Calculated properties

| Compound | Symmetry | Theory | Atomic volume [A^3/atom] |
|---|---|---|---|
| tetragonal CaZnIn | I4/mmm, tetragonal | DFT-LDA | 23.2 |